Formula  Symmetry  Case  Method  Energy of formation [eV/atom]
ordered Sn0.125Si0.375Ge0.5  Cm  Cm order with 46% unlike pairs  DFT-r2SCAN  0.07
PZT 50/50 (Pb2ZrTiO6)  Pmm2  -  DFT-PBE  -2.40
Li2Pd3TeO8  R-3m  -  SevenNet-l3i5 (machine-learned potential)  -0.89
HfZrNb2O8  Pmm2  -  PBE+D3(BJ)  -2.95